First-principles data

Ba2CuZn3Sn4 (No. 21), Al-for-Sn substitution (Al_Sn) (site 1 of 3), site fraction 1/12
functional: r²SCAN
remark: doubtful
density of electronic states g(E) within roughly 0.4 eV on either side of the Fermi level: 0.312 states/eV per atom